DFT results

When an ultrathin sheet of HfPtSe4 is calculated with DFT-PBE, the mean nearest-neighbour distance is 2.585 Å, the vertical distance between the top and bottom atoms is 3.164 Å, the cell length a is 3.764 Å, the b lattice parameter is 6.247 Å and the avg. NN distance at the Hf site (6 neighbors) is 2.687 Å. We ran PBE+D3(BJ) on GaVTe4 (space group P-6m2) (using the AlVTe4 cell parameters) and found that its mean nearest-neighbour distance is 2.755 Å and its avg. NN distance at the Ga site (6 neighbors) is 2.808 Å. When ordered WS0.5Se1.5 (space group Pmn21) (strained +3.6% in shear between [100] and [010]) is calculated with r²SCAN+D3(BJ), the mean nearest-neighbour distance is 2.487 Å, the shortest S–neighbor distance in the first coordination shell is 2.410 Å and the maximum distance from S to its first-shell neighbors is 2.415 Å. When an ultrathin sheet of TiMoS2Se2 is calculated with DFT-PBE, the mean nearest-neighbour distance is 2.466 Å, the vertical distance between the top and bottom atoms is 3.359 Å, the cell length a is 3.353 Å, the b lattice parameter is 5.791 Å and the avg. NN distance at the Mo site (6 neighbors) is 2.519 Å. We ran DFT-r2SCAN on 2H-SiC (space group P63mc) (+1.5% biaxial strain in the (0001) plane, other dimensions held) and found that its mean nearest-neighbour distance is 1.904 Å, its shortest C–neighbor distance in the first coordination shell is 1.904 Å and its maximum distance from C to its first-shell neighbors is 1.906 Å. We ran DFT-PBEsol on tetragonal lead titanate (space group P4mm) (+3% (110) biaxial strain, out-of-plane dimension fixed) and found that its mean nearest-neighbour distance is 2.001 Å, its shortest Pb–neighbor distance in the first coordination shell is 2.494 Å and its maximum distance from Pb to its first-shell neighbors is 2.895 Å. When an ultrathin sheet of Sn2PtS4Se2 (ε_biax = +0.8% in plane) is calculated with DFT-PBE, the mean nearest-neighbour distance is 2.508 Å, the vertical distance between the top and bottom atoms is 2.992 Å, the shortest Se–neighbor distance in the first coordination shell is 2.536 Å and the maximum distance from Se to its first-shell neighbors is 2.727 Å. We ran DFT-PBEsol on CuAu-ordered GaAs0.5Sb0.5 (space group P-4m2) (using the Al2AsSb cell parameters) and found that its mean nearest-neighbour distance is 2.538 Å and its avg. NN distance at the Ga site (4 neighbors) is 2.567 Å. We ran DFT-r2SCAN on niobium iron antimonide half-Heusler (strained +4.5% in shear between [001] and [110]) and found that its mean nearest-neighbour distance is 2.510 Å, its shortest Nb–neighbor distance in the first coordination shell is 2.496 Å and its maximum distance from Nb to its first-shell neighbors is 2.636 Å. We ran DFT-PBEsol on LiGa (space group Fd-3m) (remark: doubtful) and found that its mean nearest-neighbour distance is 2.664 Å, its cell length a is 6.151 Å and its avg. NN distance at the Ga site (8 neighbors) is 2.664 Å. Experiment gives it a = 6.15 Å (NaTl type, measured at 300 K, corrected to 10 K for thermal expansion). When AuSn2Sb2 (space group Aea2) (+2% (001) biaxial strain, out-of-plane dimension fixed) is calculated with DFT-PBEsol, the mean nearest-neighbour distance is 2.871 Å, the shortest Au–neighbor distance in the first coordination shell is 2.871 Å and the maximum distance from Au to its first-shell neighbors is 3.006 Å. When ScSb3Se4Te2 (space group R3m) (uniaxial strain ∥ [0001]: +2%, transverse dimensions constant) is calculated with PBE+D3(BJ), the mean nearest-neighbour distance is 2.855 Å, the shortest Sc–neighbor distance in the first coordination shell is 2.671 Å and the maximum distance from Sc to its first-shell neighbors is 2.851 Å. We ran rev-vdW-DF2 on Sn3CdO4 (space group Cm) (on the lattice of Sn3GeO4) and found that its mean nearest-neighbour distance is 2.203 Å and its avg. NN distance at the Cd site (2 neighbors) is 2.305 Å. When WNbMo2 (space group Imm2) (on the lattice of TiNbMo2) is calculated with DFT-PBEsol, the mean nearest-neighbour distance is 2.715 Å and the avg. NN distance at the W site (14 neighbors) is 2.925 Å. When LaTiNO2 (space group Pmma) (using the LaZrNO2 cell parameters) is calculated with DFT-r2SCAN, the mean nearest-neighbour distance is 2.141 Å and the avg. NN distance at the Ti site (6 neighbors) is 2.108 Å. When merenskyite (palladium ditelluride) (using the NiTe2 cell parameters) is calculated with rev-vdW-DF2, the mean nearest-neighbour distance is 2.676 Å and the avg. NN distance at the Pd site (6 neighbors) is 2.676 Å. When ordered GaAs0.75Sb0.25 (space group Amm2) is calculated with DFT-PBE, the mean nearest-neighbour distance is 2.521 Å, the cell length a is 4.161 Å, the b lattice parameter is 8.328 Å, the lattice constant c is 11.77 Å and the avg. NN distance at the Ga site (4 neighbors) is 2.549 Å. When GeReS2Se2 (space group P3m1) (using the SnReS2Se2 cell parameters) is calculated with rev-vdW-DF2, the mean nearest-neighbour distance is 2.498 Å and the avg. NN distance at the Ge site (6 neighbors) is 2.538 Å. We ran DFT-PBE on ordered Mg0.75Zn0.25O (space group Pm-3m) (strained +2.4% in shear between [001] and [110]) and found that its mean nearest-neighbour distance is 2.136 Å, its shortest Mg–neighbor distance in the first coordination shell is 2.136 Å and its maximum distance from Mg to its first-shell neighbors is 2.136 Å. We ran PBE+D3(BJ) on ScAsSe2Te2 (space group P-6m2) (using the ScPSe2Te2 cell parameters) and found that its mean nearest-neighbour distance is 2.763 Å and its avg. NN distance at the As site (6 neighbors) is 2.870 Å. We ran rev-vdW-DF2 on MnNbS4 (space group Amm2) (+2.4% (100) biaxial strain, out-of-plane dimension fixed) and found that its mean nearest-neighbour distance is 2.403 Å, its shortest Nb–neighbor distance in the first coordination shell is 2.474 Å and its maximum distance from Nb to its first-shell neighbors is 2.484 Å. We ran DFT-PBEsol on an ultrathin sheet of ordered Sn0.5Ge0.5Se2 (using the SnGeS4 cell parameters) and found that its mean nearest-neighbour distance is 2.554 Å, its vertical distance between the top and bottom atoms is 3.245 Å and its avg. NN distance at the Se site (3 neighbors) is 2.586 Å. We ran PBE+D3(BJ) on TiSiS2 (space group Pmm2) (uniaxial strain ∥ [100]: +1.5%, transverse dimensions constant) and found that its mean nearest-neighbour distance is 2.455 Å, its shortest Ti–neighbor distance in the first coordination shell is 2.506 Å and its maximum distance from Ti to its first-shell neighbors is 2.529 Å. When VSnSe4 (space group P3m1) (using the VSnS4 cell parameters) is calculated with PBE+D3(BJ), the mean nearest-neighbour distance is 2.559 Å and the avg. NN distance at the Se site (3 neighbors) is 2.560 Å. When L12 AlPt3 (using the FePt3 cell parameters) is calculated with DFT-PBEsol, the mean nearest-neighbour distance is 2.726 Å and the avg. NN distance at the Al site (12 neighbors) is 2.726 Å. When Ti3PtSi4 (space group Pm) (+1.5% uniaxial strain along [010], other dimensions held) is calculated with DFT-PBE, the mean nearest-neighbour distance is 2.494 Å, the shortest Si–neighbor distance in the first coordination shell is 2.459 Å and the maximum distance from Si to its first-shell neighbors is 2.849 Å. When TiO2 (titanium dioxide) (space group P42/nmc) (using the HfO2 cell parameters) is calculated with DFT (LDA), the mean nearest-neighbour distance is 1.936 Å and the avg. NN distance at the Ti site (4 neighbors) is 1.936 Å. We ran DFT-PBEsol on MnS (manganese sulfide) (space group P63/mmc) (remark: not the ground state) and found that its mean nearest-neighbour distance is 2.325 Å, its cell length a is 3.177 Å and its avg. NN distance at the S site (6 neighbors) is 2.325 Å. We ran DFT-PBE on zinc-blende InP (space group F-43m) (+1% biaxial strain in the (001) plane, other dimensions held) and found that its mean nearest-neighbour distance is 2.598 Å, its shortest P–neighbor distance in the first coordination shell is 2.598 Å and its maximum distance from P to its first-shell neighbors is 2.598 Å. We ran DFT-PBEsol on ordered Ge0.75Si0.25 (space group Pmn21) (uniaxial strain ∥ [001]: +1.5%, transverse dimensions constant) and found that its mean nearest-neighbour distance is 2.419 Å, its shortest Ge–neighbor distance in the first coordination shell is 2.417 Å and its maximum distance from Ge to its first-shell neighbors is 2.478 Å. We ran DFT-PBE on delta3-molybdenum mononitride (-3.6% (0001) biaxial strain, out-of-plane dimension fixed) and found that its mean nearest-neighbour distance is 2.118 Å, its shortest N–neighbor distance in the first coordination shell is 2.106 Å and its maximum distance from N to its first-shell neighbors is 2.170 Å. When V7WCN5 (space group Amm2) (strained +1.8% in shear between [100] and [010]) is calculated with DFT-r2SCAN, the mean nearest-neighbour distance is 2.004 Å, the shortest C–neighbor distance in the first coordination shell is 1.878 Å and the maximum distance from C to its first-shell neighbors is 2.075 Å.